Computed values

DFT (r2SCAN) predicts that Cs3BaI5 in Cm has a magnetization M of 0.00 μB per atom.

DFT (r2SCAN) gives tetragonal ZnSrTe<sub>2</sub> in P-42<sub>1</sub>m a magnetization M of 0.00 μB per atom.